When a Ge dangling bond (backed by two Si and one Ge) near the interface of SiO2 on relaxed Si0.5Ge0.5(001) (1.4 Å into the Si0.5Ge0.5 from interface 1, total charge +1, reaction: Ge-H + H on an anion → bare Ge + H2) is calculated with HISS (remark: one path at one site in one model; the same calculation in HSE06 missed its lab check), the E_TS relative to isolated DB⁰ + H2(g) + h⁺ at the Si0.5Ge0.5 VBM is 0.41 eV and the energy of the reaction end point, taking the isolated charge-neutral dangling bond plus H2(g) plus a hole at the Si0.5Ge0.5 VBM as zero is -0.02 eV.